DFT results

compound & space group & case & functional & result & experiment \\
\hline
SrTaNO$_{2}$ & Pmm2 & - & HSE06@PBE & calculated minimum direct band gap 2.152 eV & SrTaNO2 (I4/mcm): band gap = 2.1 eV \\
CoNiO4 & - & sheet, +1% uniaxial strain along a shortest lattice vector & DFT-PBEsol & magnetic moment 0.17 μ_B/atom & - \\